DFT-PBEsol gives ZnTiF6 (space group Fm-3m) a calculated band gap of 4.4 eV.
DFT-PBEsol predicts that Cd₂MgSeTe₂ (space group C2, No. 5) has a lowest optical phonon at the zone centre (negative if imaginary) of 24.71 cm⁻¹, a mean lattice thermal conductivity at 300 K of 1.015 W/(m K) and a mean lattice thermal conductivity at 300 K with a single isotope of each element of 1.019 W/(m K).
PET-OMat-S (machine-learned potential) predicts that Ba₂MgS₂Br₂ (space group I4/mmm, No. 139) (+1% biaxial strain in the (100) plane) has a volume of 30 Å³ per atom.
vdW-DF3-opt1 gives Rb₂LiInBr₂Cl₄ (space group P-1, No. 2) (remark: doubtful: it includes the strain energy of another functional's geometry) an energy of formation of -1.8 eV per atom.
GW (G0W0@PBE) predicts that PbLa2TiO6 (space group R-3) has a calculated smallest direct gap of 3.235 eV.
DFT-PBEsol gives CsInTe₂ (space group I-4m2, No. 119) a mean electron mass of 0.13 electron masses.
DFT-r2SCAN predicts that LiScSn₂O₆ (space group R3, No. 146) (+1.2% uniaxial strain along [0001]) has a calculated smallest direct gap of 3.410 eV.
PBEsol0 predicts that NiMoF₆ (space group R-3, No. 148) has a net moment of 0.0 μB per atom.
rMS-RPBEl predicts that Zr₃TaCN₃ (space group Amm2, No. 38) (remark: doubtful: it includes the strain energy of another functional's geometry) has an energy of formation of -1.3 eV per atom.
DD-RSH-CAM predicts that SrYScTe₄ (space group P2/m, No. 10) has a calculated band gap of 1.5 eV.
PET-MAD-S 1.6+D3(BJ) (machine-learned potential) predicts that AlGa₃P₄ (space group P3m1, No. 156) (+5.4% shear strain between [0001] and [1-100]) has a lowest optical phonon at the zone centre (negative if imaginary) of 66.11 cm⁻¹.
DFT-HSE06 gives LiRu2Si (space group Fm-3m) (on the lattice of LiCo2Si) a density of states within about 0.2 eV of the Fermi level of 0.602 states/eV per atom and a mean Fermi velocity of 7.770 10⁵ m/s.
rMS-RPBEl predicts that YAgSSe (space group Cmm2, No. 35) has a mean electron mass of 0.33 electron masses.
DFT-r2SCAN gives HfLu₂Au (space group P4/mmm, No. 123) a lowest optical phonon at the zone centre (negative if imaginary) of 73.31 cm⁻¹.
r2SCAN50 gives Ag₂HgSnS₃Te (space group Cm, No. 8) a calculated smallest direct gap of 3.205 eV.
MACE-MPA-0 (machine-learned potential) gives ZnCdAl₃GaO₈ (space group P-1, No. 2) a volume of 11 Å³ per atom.